Calculated properties

crystal	symmetry	theory	volume [Å³/atom]
monoclinic CoOF₃	C2/m	r2SCAN+U+rVV10	11.7
hexagonal Sc-Ag-Al compound ScAgAl	P6₃/mmc	r²SCAN	18.7
La2Pt5Zn5	Pmmm	r²SCAN	18.2
Ti6CuP2	P-62m	r²SCAN	14.9